Simulation summary

Ge at the Σ13 (31-40)[0001] symmetric tilt grain boundary in hcp Ru, substituting for Ru 0.7 Å from the boundary plane, one solute atom per 0.83 nm² | r²SCAN (remark: this method missed its lab check) | segregation energy from a substitutional site in bulk Ru (negative if bound) -0.67 eV